tungsten disilicide (space group I4/mmm, #139), C11b crystal held at P = −2 GPa (hydrostatic tension) and sheared along [1-11] on (110), stress and strain given as increments from the hydrostatic state, all other stress increments relaxed to zero; RPBE; Cauchy shear stress at 1.4% shear strain 2.50 GPa; Cauchy shear stress at 3.5% shear strain 6.18 GPa; Cauchy shear stress at 7% shear strain 11.8 GPa; Cauchy shear stress at 10.5% shear strain 16.6 GPa; Cauchy shear stress at 14% shear strain 20.5 GPa; Cauchy shear stress at 17.5% shear strain 23.4 GPa
boron nitride (space group F-43m, #216), pure shear stress on the (111) plane in the [11-2] direction; RPBE; Cauchy shear stress at 21% shear strain 51.2 GPa; Cauchy shear stress at 24.5% shear strain 56.0 GPa; Cauchy shear stress at 28% shear strain 59.9 GPa; Cauchy shear stress at 31.5% shear strain 62.9 GPa; Cauchy shear stress at 33.2% shear strain 64.0 GPa; Cauchy shear stress at 34.1% shear strain 64.5 GPa
RuAl (space group Pm-3m), in shear on (001) along [100], other stresses relaxed; r²SCAN (remark: past the first instability in r2SCAN); Cauchy shear stress at 17.5% shear strain 19.7 GPa; Cauchy shear stress at 21% shear strain 21.8 GPa; Cauchy shear stress at 24.5% shear strain 23.4 GPa; Cauchy shear stress at 28% shear strain 23.7 GPa; Cauchy shear stress at 31.5% shear strain 23.1 GPa
ZrB2 (space group P6/mmm), AlB2-type structure, in shear on (10-11) along [-12-10], other stresses relaxed; r²SCAN; Cauchy shear stress at 1.4% shear strain 3.62 GPa; Cauchy shear stress at 3.5% shear strain 9.01 GPa; Cauchy shear stress at 7% shear strain 17.7 GPa; Cauchy shear stress at 10.5% shear strain 25.7 GPa; Cauchy shear stress at 14% shear strain 32.5 GPa; Cauchy shear stress at 17.5% shear strain 38.1 GPa
molybdenum (space group Im-3m, #229), relaxed shear on the (112) plane in the [-1-11] direction at a fixed hydrostatic pressure of −2 GPa, stress and strain measured from equilibrium at that pressure; RPBE; Cauchy shear stress at 19.2% shear strain 14.4 GPa; Cauchy shear stress at 21% shear strain 13.8 GPa
ZnO (space group P63mc), wurtzite structure, in shear on (0001) along [1-100], other stresses relaxed; r²SCAN; Cauchy shear stress at 1.4% shear strain 0.55 GPa; Cauchy shear stress at 3.5% shear strain 1.34 GPa; Cauchy shear stress at 7% shear strain 2.62 GPa; Cauchy shear stress at 10.5% shear strain 3.80 GPa; Cauchy shear stress at 14% shear strain 4.90 GPa; Cauchy shear stress at 17.5% shear strain 5.88 GPa
AlN (space group P63mc), wurtzite structure, under a constant hydrostatic tension of 2 GPa, in shear on (0001) along [1-100], other stresses relaxed, stress and strain counted from the hydrostatic state; GGA-PBEsol; Cauchy shear stress at 1.4% shear strain 1.54 GPa; Cauchy shear stress at 3.5% shear strain 3.84 GPa; Cauchy shear stress at 7% shear strain 7.48 GPa; Cauchy shear stress at 10.5% shear strain 10.7 GPa; Cauchy shear stress at 14% shear strain 13.5 GPa; Cauchy shear stress at 17.5% shear strain 15.8 GPa
copper (space group Fm-3m, #225), pure shear stress on the (001) plane in the [100] direction; RPBE; Cauchy shear stress at 12.2% shear strain 5.48 GPa; Cauchy shear stress at 14% shear strain 4.60 GPa
zirconia (space group P4<sub>2</sub>/nmc, #137), tetragonal structure, in shear on (010) along [001], other stresses relaxed; r²SCAN; Cauchy shear stress at 5.7% shear strain 0.81 GPa; Cauchy shear stress at 6.1% shear strain 0.78 GPa; Cauchy shear stress at 7% shear strain 0.55 GPa
tantalum (space group Im-3m, #229), pure shear stress on the (110) plane in the [1-10] direction; GGA-PBEsol; Cauchy shear stress at 1.4% shear strain 0.80 GPa; Cauchy shear stress at 3.5% shear strain 2.03 GPa; Cauchy shear stress at 7% shear strain 3.89 GPa; Cauchy shear stress at 10.5% shear strain 4.96 GPa; Cauchy shear stress at 11.4% shear strain 4.99 GPa; Cauchy shear stress at 12.2% shear strain 5.09 GPa
silica (space group P3<sub>1</sub>21, #152), α-quartz type, relaxed shear deformation along [-12-10] on (10-11); r²SCAN (remark: the indices depend on the axes' setting, which may be turned 180° about c from the usual one); Cauchy shear stress at 36.4% shear strain 19.4 GPa; Cauchy shear stress at 38.5% shear strain 19.3 GPa; Cauchy shear stress at 42% shear strain 18.5 GPa
TiN (space group Fm-3m), in shear on (110) along [1-10], other stresses relaxed; RPBE; Cauchy shear stress at 1.4% shear strain 3.00 GPa; Cauchy shear stress at 3.5% shear strain 7.31 GPa; Cauchy shear stress at 7% shear strain 13.9 GPa; Cauchy shear stress at 10.5% shear strain 19.8 GPa
lithium tantalate (space group R3c, #161), LiNbO<sub>3</sub> prototype, fully relaxed shear in the (11-20)[1-100] slip system; r²SCAN (remark: past the first instability in r2SCAN); Cauchy shear stress at 17.5% shear strain 11.9 GPa; Cauchy shear stress at 18.4% shear strain 11.7 GPa; Cauchy shear stress at 19.2% shear strain 11.4 GPa; Cauchy shear stress at 21% shear strain 7.50 GPa
niobium (space group Im-3m, #229), pure shear stress on the (123) plane in the [11-1] direction; GGA-PBEsol; Cauchy shear stress at 17.5% shear strain 7.42 GPa; Cauchy shear stress at 21% shear strain 8.93 GPa; Cauchy shear stress at 24.5% shear strain 9.92 GPa; Cauchy shear stress at 26.2% shear strain 9.99 GPa; Cauchy shear stress at 27.1% shear strain 9.89 GPa; Cauchy shear stress at 28% shear strain 9.20 GPa
BaTiO3 (space group P4mm), tetragonal perovskite structure, in shear on (010) along [001], other stresses relaxed; r²SCAN (remark: in r2SCAN the structure is unstable, or nearly so, even before it's strained); Cauchy shear stress at 12.2% shear strain 9.50 GPa; Cauchy shear stress at 14% shear strain 9.92 GPa; Cauchy shear stress at 14.8% shear strain 9.97 GPa; Cauchy shear stress at 15.8% shear strain 9.89 GPa; Cauchy shear stress at 17.5% shear strain 9.22 GPa
strontium titanate (space group Pm-3m, #221), cubic perovskite, (110)[1-10] shear, remaining stress components relaxed; RPBE (remark: in r2SCAN the structure is unstable, or nearly so, even before it's strained); Cauchy shear stress at 1.4% shear strain 1.33 GPa; Cauchy shear stress at 3.5% shear strain 3.32 GPa; Cauchy shear stress at 7% shear strain 6.50 GPa; Cauchy shear stress at 10.5% shear strain 9.41 GPa; Cauchy shear stress at 14% shear strain 11.9 GPa; Cauchy shear stress at 17.5% shear strain 14.0 GPa